First-principles data

amorphous InGaZnO4 of low density (5.24 g/cm³), O atom (bonded to 1 In, 1 Ga and 1 Zn; 3.53 Å from the defect) at an O vacancy (charge 0; the missing O was bonded to 1 In, 1 Ga and 1 Zn; nearest metals In at 1.4 Å, Ga at 1.4 Å, Zn at 2.6 Å, Zn at 3.4 Å and Zn at 3.5 Å) by r2SCAN meta-GGA (remark: such values missed their lab check; a learned potential made the glass) => ¹⁷O QCC (C_Q) 4.96 MHz, quadrupole asymmetry parameter η 0.17
Al-terminated Al3Ta(110) with an adlayer of CHC, surface cell area 1.4 nm² by rev-vdW-DF2 (remark: not checked against measurements; the surface itself rearranges) => adsorbate formation energy averaged over the layer, 2.9 nm⁻², with chemical potentials set by CH4(g) and H2(g) 3.12 eV, adsorbate formation energy averaged over the layer, 4.3 nm⁻², with chemical potentials set by CH4(g) and H2(g) 3.09 eV, adsorbate formation energy averaged over the layer, 7.2 nm⁻², with chemical potentials set by CH4(g) and H2(g) 3.23 eV
the gas-phase dissociative ionization e⁻ + GaH2Br → GaH2 + Br⁺ + 2 e⁻ by PBE0-D3(BJ)//ωB97X-D3(BJ) (remark: not checked against measurements) => thermodynamic threshold energy at 0 K 15.70 eV
clean Cu(111) vs. SiOCH modelled as methylated a-SiO2 with 2.8 Si-CH3/nm² and 1.4 OH/nm², initial uptake of dicarbonyl(cyclopentadienyl)(ethyl)ruthenium after the inhibitor bis(dimethylamino)dimethylsilane (100 Pa; a layer with a one-molecule gap in each cell wherever it stays, which leaves SiOCH with none), precursor gas at 10 Pa by transition-state theory on optB88-vdW//r²SCAN+rVV10 (no better than guessing on published processes) (remark: r2SCAN+rVV10 missed its lab check on sticking probabilities; first steps on ideal surfaces, not a film's selectivity; one patch of a glass that a learned potential made; the limits are for a further step that takes 1 s or no time; the slab may have a lower form; this approach missed its lab check on selectivity; uptake on Cu(111) may be too low) => lower bound on the orders of magnitude by which uptake is faster on Cu(111) than on SiOCH at 150 °C 3.3, lower bound on the orders of magnitude by which uptake is faster on Cu(111) than on SiOCH at 250 °C 1.6, lower bound on the orders of magnitude by which uptake is faster on Cu(111) than on SiOCH at 350 °C -0.7, upper limit of log10(R_Cu(111)/R_SiOCH) for uptake at 150 °C 8.2, upper limit of log10(R_Cu(111)/R_SiOCH) for uptake at 250 °C 5.6, upper limit of log10(R_Cu(111)/R_SiOCH) for uptake at 350 °C 4.0
dehydrated amorphous SiO2 with strained, exposed Si sites and 1.4 free OH/nm², Hf atom (in C11H13Hf; bonded to 11 C, and to O of the surface) of reacted HfCp2Me2 (split into C11H13Hf (on O) and CH3 (on Si)), adsorption density 0.69 nm⁻² by PBEsol ΔSCF on r²SCAN+rVV10 geometries (remark: its lab check passed, but had no case like this; one small patch, and a learned potential made the glass; the surface is metastable, as it has a lower form; its calibration, in a metal, may not carry over; other products may be lower; less sure for a transition metal in a compound) => Hf 4f7/2 core-level binding energy (CLBE, from the surface's pre-adsorption vacuum level, aligned to one measured peak) 21.14 eV
WAl5 in P6322, aluminum vacancy defect (VAl), Al site, Wyckoff position 6g by PBEsol + defect scattering theory (remark: not checked against measurements; only the initial slope, as a whole at.% may add far less; may not be converged with the cell's size) => isotropic average of the dilute-limit defect resistivity per at.% 11.5 μΩ cm per at.%
the reaction Al(N(CH3)2)F2* → Al(N(CH3)2)F* + F* on Al/Ni-terminated NiAl(110) by RPBE//rev-vdW-DF2 => barrier height from the adsorbed reactant to the transition state 0.65 eV, transition-state energy referenced to the vapour-phase reactant -0.49 eV
baddeleyite-type HfO2, complex of the nitrogen interstitial and the nitrogen interstitial (N(i)–N(i)), charge -2, at a 3-fold site of O, C1 symmetry, atom: one of the defect's two N, with 1 N and 3 Hf as neighbours by r2SCAN meta-GGA => Einstein wavenumber ν̃_E in the stiffest direction with the remaining atoms held fixed 1142 cm-1, ν̃_E (intermediate-stiffness axis, all other atoms fixed) 678 cm-1, Einstein wavenumber along the softest principal axis (all other atoms fixed) 494 cm-1
isolated neutral Sc–Pt atom pair, lowest electronic state found, classical scattering, repulsive part of the potential, vs. center-of-mass energy by scalar-relativistic r²SCAN (remark: not checked against measurements) => σm at 100 eV 4.11 Å², σm at 300 eV 2.69 Å², σm at 1000 eV 1.53 Å², σm at 3000 eV 0.819 Å²
a single Ni adatom on Cu(100) by transition-state theory on PBEsol with r²SCAN+rVV10's prefactor (remark: the same calculation in r2SCAN+rVV10 missed its lab check on barriers) => adatom hop rate per path along the easy diffusion direction at 25 °C 0.0095 s⁻¹, adatom hop rate per path along the easy diffusion direction at 100 °C 8.1 s⁻¹, adatom hop rate per path along the easy diffusion direction at 250 °C 18000 s⁻¹, adatom hop rate per path along the easy diffusion direction at 400 °C 1.3e+06 s⁻¹
amorphous In-Ga-Zn-O (In:Ga:Zn = 2:1:1), O atom (bonded to 2 In and 1 Zn at 1.83 to 2.17 Å), defect-free, melt-quenched sample 1 by LAK on r²SCAN geometries (remark: such values missed their lab check; a learned potential made the glass) => ¹⁷O QCC (C_Q) 4.44 MHz
otherwise H-saturated Si(001)(2×1) containing rebonded SB steps, reaction SiH2Cl2(g) → SiHCl2* + H* (dissociative adsorption) at the two atoms of the upper terrace's last dimer (bare Si and bare Si), 4.73 nm² surface cell by transition-state theory on HSE06-D3(BJ)//r²SCAN+rVV10 with a CCSD(T) cluster correction (remark: r2SCAN+rVV10 missed its lab check on barriers) => log10 r (r in s⁻¹ per free site), from the gas phase at 1 Torr and 400 °C 0.2, log10 r (r in s⁻¹ per free site), from the gas phase at 1 Torr and 600 °C 0.5, log10 r (r in s⁻¹ per free site), from the gas phase at 1 Torr and 800 °C 0.7, log10 r (r in s⁻¹ per free site), from the gas phase at 1 Torr and 1000 °C 0.9, log10(k/s⁻¹) from the adsorbed state at 400 °C 8.2, log10(k/s⁻¹) from the adsorbed state at 600 °C 8.9